Al3Zr (zirconium trialuminide) [I4/mmm, no. 139], freestanding nanowire (growth direction [110], diameter 1.36 nm), D0_23, 48-atom axial repeat (Al36Zr12), T = 300 K, axial transport, atomic-sphere projection | DFT (r2SCAN) (remark: magnetic here, unlike the bulk, perhaps spuriously; functionals differ widely on its moments; its moments gain little, and may vanish with more k-points) | share of the ballistic conductance (on the undercoordinated atoms): 67.0 %
uncovered Pt(111) substrate, recoil ejection of Pt from the surface, one trajectory, outermost Pt atom holding 9 Pt-Pt bonds to the surface given 10.52 eV at 25° from the outward surface normal, random unshadowed azimuth, cell area 0.80 nm², T = 0 K | r2SCAN molecular dynamics | force pulling the Pt back (at 19.34 fs): 1.30 eV/Å | force pulling the Pt back (at 37.03 fs): 1.48 eV/Å | force pulling the Pt back (at 55.63 fs): 2.15 eV/Å | force pulling the Pt back (at 75.39 fs): 2.85 eV/Å | force pulling the Pt back (at 100.47 fs): 2.85 eV/Å | force pulling the Pt back (at 128.18 fs): 2.35 eV/Å
clean GaN(10-10) surface after uptake of 2.0 H atoms/nm², periodic surface cell, 0.99 nm² in area | r2SCAN+rVV10 | number of broken back bonds in the cell: 0
amorphous mixed oxide of indium, gallium and zinc in the atomic proportions 1:2:1, In atom (bonded to 6 O at 2.08 to 2.48 Å), no defects, quench #6 | DFT (r2SCAN) (remark: such values missed their lab check, which had only other elements; a learned potential made the glass) | quadrupole coupling C_Q of ¹¹⁵In: -248 MHz | field-gradient asymmetry η: 0.54
Ga-Zn-O in the amorphous phase (Ga:Zn at. ratio 5:1), O atom (bonded to 3 Ga at 1.85 to 1.91 Å) (the higher in coupling of 2 such), no defects, quench #5 | HSE06 on r2SCAN geometries (remark: such values missed their lab check; a learned potential made the glass) | quadrupole coupling C_Q of ¹⁷O: 6.48 MHz
F/NH-terminated β-Si3N4(0001) (6.0 F/nm², 6.0 NH/nm²), etch step (*N)2(*NH)SiF + HF(g) + HF(g) → (*N)(*NH)SiF2 + *NH + HF(g) (HF breaking the Si-N back bond (to *N), with a second HF as the proton's relay), simulation box with 1.50 nm² in-plane area | HSE06-D3(BJ)//r2SCAN+rVV10 with a ωB97M-V cluster correction (remark: not checked against measurements; a better way to the gas may need less; the product has a lower form) | desorption energy of the gaseous product: 0.30 eV
SiH3CH3* → CH3* + SiH3* step on Si-terminated NbSi2(10-12) already holding 3.9 N(CH3)2* per nm², slab area 1.53 × 10⁻¹⁴ cm² per cell | harmonic transition-state theory on rev-vdW-DF2 (remark: this method missed its lab check on clean surfaces' barriers; the surface itself rearranges; the layer rearranges into a higher form than its reference, and a lower one may exist) | log10 of the backward rate constant in s⁻¹ (300 °C, per site at unit coverages): -6.0 | log10 of the reaction probability per collision from the gas (300 °C, if the layer doesn't block it): -20.1
amorphous mixed oxide of indium, gallium and zinc in the atomic proportions 3:1:2, O atom (bonded to 3 In and 1 Zn; 3.37 Å from the defect) at an O vacancy (charge +2; the missing O was bonded to 2 In, 1 Ga and 1 Zn; nearest metals In at 1.9 Å, Ga at 2.0 Å, In at 2.6 Å, In at 2.9 Å and Zn at 3.2 Å) | DFT (r2SCAN) (remark: not checked against measurements; a learned potential made the glass; includes a lasting rearrangement of the glass; without the cell's charged background, about 0.2 eV higher per unit of positive charge; with the core hole its sign may differ) | initial-state O 1s binding-energy shift (relative to its element's mean in the defect-free film): 0.33 eV | initial-state O 1s binding-energy shift (relative to the same atom without the defect): 0.05 eV
HfZrO4 (HZO) [Pc, no. 7], La(Zr)–Ti(Hf) pair, chemically ordered alloy, most stable configuration at every charge state | DFT (r2SCAN) (remark: the supercell may bias an open shell's anisotropy; not checked against measurements) | slope of the formation energy with tensile biaxial strain in the (001) plane (charge -2, Fermi level at the valence band top): -206 meV/% | slope of the formation energy with tensile strain under uniaxial stress along [100] (charge -2, Fermi level at the valence band top): -21 meV/%
gaseous InCl3(PH3), name: trichloro(phosphine)indium | binary-encounter-Bethe (BEB) theory on G0W0 levels//ωB97X-D3(BJ) (remark: not checked against measurements) | electron energy at the peak of the ionization cross section: 68 eV
reaction 3 MoO2Cl2(g) + 4 (CH3)2NNH2(g) → MoN(s) + 2 MoOCl3(g) + 4 HCN(g) + 4 CO(g) + 14 H2(g) + 3/2 N2(g) | rev-vdW-DF2 (remark: this method missed its lab check, putting depositions too far uphill) | electronic reaction energy: 13.18 eV | reaction free energy with each gas at 1 bar (200 °C): -2.40 eV | reaction free energy with each gas at 1 bar (300 °C): -4.92 eV | reaction free energy with each gas at 1 bar (400 °C): -7.49 eV
Ni2Al3 [P-3m1, no. 164], vacancy-mediated migration of Co, Ni-site substitutional–vacancy pair, vacancy also on the Ni site | optB86b-vdW on r2SCAN geometries (remark: not checked against measurements; activation energies built on it missed their lab check) | migration barrier (within the (001) plane): 2.70 eV | upper bound on the migration barrier (in all three dimensions): 2.71 eV | top of the highest hop in which the guest moves (above the lowest guest-vacancy pair): 2.71 eV
amorphous In-Ga-Zn oxide (In:Ga:Zn = 5:1:6), O atom (bonded to 2 In and 1 Zn; 1.50 Å from the defect) at interstitial H (charge +1; as a hydroxyl; nearest metals In at 2.4 Å, Zn at 2.5 Å, In at 2.6 Å, In at 2.7 Å and In at 3.0 Å) | DFT (r2SCAN) (remark: not checked against measurements; a learned potential made the glass; without the cell's charged background, about 0.2 eV higher per unit of positive charge; with the core hole its sign may differ) | initial-state O 1s binding-energy shift (relative to its element's mean in the defect-free film): -0.22 eV | initial-state O 1s binding-energy shift (relative to the same atom without the defect): 0.24 eV
gaseous Mo(SiCl3)Br3 | r2SCAN-D4//ωB97X-D3(BJ) (remark: the singlet is spin-contaminated, so the true gap may be twice this) | energy of the singlet relative to the triplet: 36.0 kJ/mol
FE Hf0.5Zr0.5O2(111) (Pca2_1) between (111)-oriented platinum plates with no voltage across them, 6 cation planes thick, ordered alloy, fcc Pt strained to fit the film, abrupt single-domain model, polarization counted from cubic fluorite, with W in place of all the outermost cations and 1 O added for each outermost cation at its top interface | LDA on r2SCAN+rVV10 geometries (remark: not checked against measurements; an electrode reconstructed; sensitive to spin; such voltages were far off in lab checks, mostly with the wrong sign) | built-in voltage (top electron barrier minus bottom, at zero displacement field): -0.27 V
In-Zn-O in the amorphous phase (In:Zn at. ratio 2:1), O atom (neighbours In at 2.02 Å (which has 5 O), In at 2.10 Å (6 O), In at 2.13 Å (6 O)), defect-free quenched configuration #7, spectral broadening 1 eV, measured ZnO peak used as the energy calibration standard | r2SCAN with a full core hole (remark: such values missed their lab check; a learned potential made the glass) | onset of the O K-edge absorption (where the cross-section reaches 0.25 Mb): 531.39 eV | centroid of the O K-edge absorption (over 528 to 548 eV): 538.24 eV | peak energy of the O K-edge absorption (1st of 3 peaks): 533.1 eV | peak energy of the O K-edge absorption (2nd of 3 peaks): 537.5 eV | peak energy of the O K-edge absorption (3rd of 3 peaks): 543.3 eV
amorphous In-Ga oxide (In:Ga = 3:1), H atom (neighbours In at 1.79 Å (which has 4 O), In at 1.88 Å (5 O); nearest O at 2.51 and 2.52 Å) at interstitial H (charge -1; as H on metal; nearest metals In at 1.8 Å, In at 1.9 Å, In at 3.0 Å, In at 3.1 Å and In at 3.1 Å) | LAK on r2SCAN geometries (remark: such values missed their lab check, which had only other elements; a learned potential made the glass; usually not the lowest form at this charge) | quadrupole coupling C_Q of ²H: 0.077 MHz | field-gradient asymmetry η: 0.15
amorphous mixed oxide of indium, gallium and zinc in the atomic proportions 1:4:1, Ga atom (neighbours O at 1.81, 1.86 and 1.87 Å; H at 1.63 Å; nearest metal Ga at 2.95 Å; 1.63 Å from the defect) at an O vacancy holding one H (charge +1; as H on metal; the missing O was bonded to 3 Ga and 1 Zn; nearest metals Ga at 1.8 Å, Ga at 2.0 Å, Ga at 2.4 Å, Zn at 2.6 Å and Ga at 3.6 Å) | DFT (r2SCAN) (remark: not checked against measurements; a learned potential made the glass; without the cell's charged background, about 0.2 eV higher per unit of positive charge; with the core hole its sign may differ) | initial-state Ga 1s binding-energy shift (relative to its element's mean in the defect-free film): 0.28 eV | initial-state Ga 1s binding-energy shift (relative to the same atom without the defect): 0.36 eV
Na atom inserted into amorphous Ta36Si14N50, atom relaxed after insertion at the largest voids, unweighted mean over sites | DFT (r2SCAN) (remark: this method missed its lab check; a learned potential made the glass; the glass settled further at some sites; an estimate, as the glass settled further at some sites; other atoms move most in some hops; single hops understate the barrier to diffusion) | solution energy at the easiest hop's saddle (against bulk Na): 2.23 eV
hydroxylated bixbyite In2O3(111), OH_br density = 3.4 nm⁻² (br = bridging), reaction OH* + NH3 → NH2* + H2O (surface group's replacement), slab model with a 1.78 nm² lateral cell | ωB97M-V//r2SCAN+rVV10 (remark: not checked against measurements; the barrier may be largely the molecule's release from another site) | activation barrier (from the adsorbed state): 1.03 eV | transition-state energy (relative to the separated reactants): -0.04 eV | reverse barrier (from the adsorbed products): 0.41 eV | overall barrier (largest rise from any state to a later one, desorption included): 1.36 eV
monoclinic hafnium oxide [P21/c, no. 14], Ca(Hf)–S(O) pair, charge -1, spin 1/2, on the O site with 3 Hf at a mean 2.08 Å, about C1 symmetry, nucleus: S with 2 O at 2.35 to 2.57 Å, 3 Hf at 2.43 to 2.75 Å and 1 Ca at 2.90 Å, part of the defect and with the most spin | hybrid DFT (HSE06) (remark: this charge is never the stable one) | quadrupole coupling eQVzz/h of ³³S: -31.6 MHz | field-gradient asymmetry η: 0.12 | net spin on the atom (in its Voronoi cell): 0.585 electrons | net s spin on the atom (in its PAW sphere): 0.014 electrons | net p spin on the atom (in its PAW sphere): 0.387 electrons | net d spin on the atom (in its PAW sphere): 0.003 electrons
α-cristobalite SiO2(101) with 4.9 single silanols per nm², etch step (*NH)(*O)2SiF + HF(g) + NH3(g) → (*O)2SiF2···*NH2 + NH3(g) (HF adding across the Si-N back bond, with NH3 as the proton's relay; NH in place of one of the site's O neighbours), 1.63 nm² cell | ωB97M-V//r2SCAN+rVV10 with a CCSD(T) cluster correction (remark: r2SCAN+rVV10 missed its lab check on barriers; a higher saddle may lie on the way; the saddle covers only a later part of the step; the saddle covers only part of the step) | reverse barrier (from the adsorbed products): 0.29 eV
Si(001)-(2×1):H surface (termination intact outside the sites involved), band of the symmetric C-H stretch of CH3 bonded to Si (one mode per cell) at the reacting site after the step SiH3CH3(g) → SiH3* + CH3* (at the two atoms of one dimer (bare Si and bare Si)), computational cell 2.4 nm² in area | rev-vdW-DF2 (remark: the product may have lower forms) | mean length of the stretching bonds: 1.102 Å
homogeneous gas reaction in which IrCl(CO)3 oxidatively adds CH3OH to afford IrH(CH3O)Cl(CO)3 | PBE0-D3(BJ)//ωB97X-D3(BJ) (remark: the same calculation in ωB97M-V missed its lab check on transition metals' reaction enthalpies) | reaction enthalpy at 298 K: 57.7 kJ/mol
surface reaction CH2* ⟶ CH* + H* over Si-terminated MnP-type RhSi (011) (b < a < c) bearing 12.6 Si per nm² of precoverage, slab area 1.58 × 10⁻¹⁴ cm² per cell | optB88-vdW//rev-vdW-DF2 (remark: the same calculation in rev-vdW-DF2 missed its lab check on clean surfaces' barriers; the search may have missed a lower arrangement of the layer) | activation barrier from the adsorbed reactant: 1.42 eV | reverse activation barrier from the separately adsorbed products: 1.81 eV | energy of the transition state less that on the clean surface, both relative to the gas: -0.77 eV
H2O adsorbed on the Rh(211) surface with 1.7 preadsorbed EtCp ligands per nm², slab area 1.78 × 10⁻¹⁴ cm² per cell | optB88-vdW//rev-vdW-DF2 (remark: the same calculation in rev-vdW-DF2 missed its lab check on clean surfaces; the clean surface's cell may differ in width) | change in adsorption energy from the clean surface (positive if weaker): 0.03 eV
missing N atom near the interface of an Al2O3 film on Al0.25Ga0.75N(0001), 0.9 Å into Al0.25Ga0.75N from interface 2, N-face Al0.25Ga0.75N (000-1) / Al2O3, mixed 1 Al, 3 Ga coordination | DFT (r2SCAN) (remark: one site in one model; a metastable level in HSE06; the defect moves or rebonds away from this site; includes a wider rearrangement of the stack; not converged with the cell's size; the same calculation in HSE06 missed its lab check) | transition level above valence band of Al0.25Ga0.75N (+3/+2): 0.73 eV
In-Ga-O in the amorphous phase (In:Ga at. ratio 1:5), O atom (bonded to 3 Ga; 3.16 Å from the defect) (the higher in coupling of 2 such) at interstitial H (charge -1; as a hydroxyl; nearest metals Ga at 2.3 Å, Ga at 2.8 Å, Ga at 2.8 Å, Ga at 2.8 Å and Ga at 3.2 Å) | DFT (r2SCAN) (remark: such values missed their lab check; a learned potential made the glass; the structure isn't a minimum in HSE06; metals trap two of the electrons, and in HSE06 such forms are almost never as stable as charge +1) | quadrupole coupling C_Q of ¹⁷O: 5.39 MHz | field-gradient asymmetry η: 0.23
unfunctionalized RuO2(110), ordered monolayer of the amine C18H39N (R-NH2 → RNH2*, R = octadecyl), 2.55 × 10¹⁴ molecules/cm², 1 per cell | rev-vdW-DF2 (remark: this kind of calculation missed its lab check; r2SCAN+rVV10's magnetism here may be an artefact; such tilts were far too large; without spin, though the layer may be magnetic) | tilt of the tails from the surface normal: 64 degrees
Mo (molybdenum) [Im-3m, no. 229], brittle cleavage parallel to the (210) crystallographic plane, bulk interplanar distance at the cut d = 0.70 Å | RPBE on rescaled r2SCAN geometries (remark: not checked against measurements; may be of another magnetic state) | relaxed work of separation (both faces together, in the 1×1 cell): 5.86 J/m² | rigid work of separation (both faces together, unrelaxed): 6.34 J/m² | peak traction (in rigid separation, estimated at r2SCAN's peak opening): 36.2 GPa
V (vanadium) [Im-3m, no. 229], interstitial Cl diffusion, Cl2 pressure of 1 bar, dilute limit assumed, compound phases excluded | r2SCAN+rVV10 + harmonic transition-state theory on rescaled r2SCAN geometries and vibrations (remark: not checked against measurements; run without spin, though r2SCAN would give the crystal moments) | log10 of the permeability in atoms/(m s) (100 °C): -0.4 | log10 of the permeability in atoms/(m s) (400 °C): 7.5 | log10 of the permeability in atoms/(m s) (800 °C): 11.3
amorphous In-Ga-Zn oxide (In:Ga:Zn = 1:3:6), O atom (bonded to 1 In, 1 Ga and 1 Zn at 1.84 to 2.10 Å), defect-free, quenched sample 7 | HSE06 on r2SCAN geometries (remark: such values missed their lab check; a learned potential made the glass) | quadrupole coupling C_Q of ¹⁷O: 4.95 MHz